DFT results

fluorinated (-111) facet of m-HfO2 (θ_F = 18.3 nm⁻²), F atom (bonded to B; one of 2 alike) of intact adsorbed BF3, surface coverage 0.76 nm⁻² by r2SCAN ΔSCF on r2SCAN+rVV10 geometries (remark: not checked against measurements; the surface is metastable, as it has a lower form; a bond of the surface opens) → EB(F 1s) − EB(F 1s, F bonded to B in BF3 gas) -2.05 eV, initial-state component of the F 1s binding energy shift with respect to F bound to B in gaseous BF3 -0.73 eV, F 1s core-level shift minus its initial-state part, relative to F bonded to B in gas-phase BF3 -1.32 eV